1. AlGa6NSb6 in Imm2: PET-OMAD-S (machine-learned potential) (remark: without LO-TO splitting) highest phonon wavenumber at q = 0 (without LO–TO splitting) 527 cm^-1
2. titanium tantalum germanide (TiTa2Ge2) in P4/mbm, shear strain of +2.25% between the [001] and [100] directions: r2SCAN average nearest-neighbor distance ⟨dNN⟩ 2.579 Å, shortest Ti nearest-neighbour distance 2.632 Å, distance from titanium to the furthest atom in its first coordination sphere 2.632 Å
3. NiMnTe2O8 in P-3m1: r2SCAN cell volume per atom 13.2 Å3/atom
4. calcium vanadium oxide (Ca2V3O8) in C2/m, ε_biax = -1.5% in the (001) plane: PBEsol net magnetization 0.23 μB per atom
5. Sb4AlN3As2 in Cm: HSE06 calculated electronic band gap 0.00 eV
6. calcium niobium boride (CaNbB4) in P6/mmm: HSE06 density of electronic states g(E) within roughly 0.2 eV on either side of the Fermi level 0.269 states/eV per atom
7. iridium ruthenium oxide (Ir3RuO8) in R-3: LDA (remark: doubtful: it includes the strain energy of another functional's geometry) E_f -1.29 eV atom⁻¹
8. AgFeSnSe4 in Imma: r2SCAN density of electronic states g(E) within roughly 0.4 eV on either side of the Fermi level 0.274 states/eV per atom, near-EF spin polarization -36.79 %, highest spin moment of any atom 1.185 Bohr magnetons